First-principles data

With DFT-r2SCAN, we obtain for In5YLa4 (P4/mmm, tetragonal) a 5d orbital population per La atom (occupied states) of 2.2, an EF-referenced center of mass of the occupied La 5d partial DOS of -1.74 eV, a 4f orbital population per La atom (occupied states) of 0.1, an EF-referenced center of mass of the occupied La 4f partial DOS of -1.01 eV, a 4d orbital population per Y atom (occupied states) of 2.0 and an EF-referenced center of mass of the occupied Y 4d partial DOS of -1.99 eV.
With DFT-r2SCAN, we obtain for MoV2O8 (C2/m, monoclinic) a 3d orbital population per V atom (occupied states) of 2.9, a V 3d-band center vs. VBM (occupied states) of -3.81 eV, a 4d orbital population per Mo atom (occupied states) of 3.3, a Mo 4d-band center vs. VBM (occupied states) of -4.71 eV, a 2p orbital population per O atom (occupied states) of 4.7 and an O 2p-band center vs. VBM (occupied states) of -2.87 eV.
With r2SCAN+U+rVV10, we obtain for MnN2H6Cl2 (C2/m, monoclinic) a 3p orbital population per Cl atom (occupied states) of 5.7 and a Cl 3p-band center vs. VBM (occupied states) of -2.70 eV.
With DFT-r2SCAN, we obtain for OsHoB4 (Pbam, orthorhombic) a 5d orbital population per Ho atom (occupied states) of 2.1, an EF-referenced center of mass of the occupied Ho 5d partial DOS of -4.63 eV, a 5d orbital population per Os atom (occupied states) of 6.7, an EF-referenced center of mass of the occupied Os 5d partial DOS of -3.77 eV, a 2p orbital population per B atom (occupied states) of 2.5 and an EF-referenced center of mass of the occupied B 2p partial DOS of -5.25 eV.